Computed values

When Ba on Hf's site next to N on O's site in monoclinic HfO2 [P21/c] (charge -1, on the O site with 3 Hf at 2.04 to 2.14 Å, atom: Hf with 6 O at 1.99 to 2.79 Å and 1 N at 2.06 Å, 2.1 Å from the defect) is calculated with r2SCAN ΔSCF (remark: such values missed their lab check, which had only other elements; the frozen core may make Hf's shifts 10 to 20% too large), the binding-energy shift of the Hf 4f photoemission peak from its position in the defect-free material is -0.44 eV, the initial-state term of ΔE_B(Hf 4f) (defective minus perfect crystal) is -0.37 eV and the core-hole screening component of the hafnium 4f XPS chemical shift vs. the defect-free crystal is -0.07 eV. When a Hf atom (bonded to 6 O at 1.98 to 2.41 Å and 2 F at 2.09 to 2.35 Å; bonded to the added F; 1.4 Å into the orthorhombic Hf0.5Zr0.5O2 from the interface) at an O vacancy with added 2 F (charge +2; 0.3 Å into the orthorhombic Hf0.5Zr0.5O2 from the interface) in a stack of amorphous SiO₂ with an orthorhombic Hf₀.₅Zr₀.₅O₂(100) overlayer is calculated with PBEsol ΔSCF on HSE06 geometries (remark: atoms' shifts narrowly missed their lab check; one small model of the interface; the alloy is an ordered stand-in; the defect has rebonded away from its first site; the frozen core made Hf's shifts 21% too large in test molecules), the Hf 4f binding energy shift with respect to the same atom without the defect is 1.30 eV, the initial-state term of ΔE_B(Hf 4f) relative to the same atom in the defect-free model is 1.34 eV and the core-hole screening contribution to the Hf 4f shift with respect to the same atom in the absence of the defect is -0.04 eV.